Simulation summary

Task: estimate the optB88-vdW//r²SCAN+rVV10 result for (diisopropylamino)silane adsorbed on a full inhibitor layer of aniline (bound by aniline → C6H6N* + ½ H2; 5.4 per nm²) on clean Cu(111) surface (1.48 nm² cell) (remark: not checked against measurements).
Answer: non-dissociative adsorption energy (negative if bound) -0.59 eV

Q: What does ωB97M-V//r²SCAN+rVV10 give for H2O adsorbed on a full inhibitor layer of methoxytrimethylsilane (bound by SiMe3(OMe) + H* → SiC3H9* + CH4O; 2.5 per nm²) on amorphous HfO2 with 6.7 OH per nm² (1.19 nm² cell) (remark: r2SCAN+rVV10 missed its lab check on layers' densities and losses; one patch of a glass that a learned potential made)?
A: The non-dissociative adsorption energy (negative if bound) is -1.02 eV.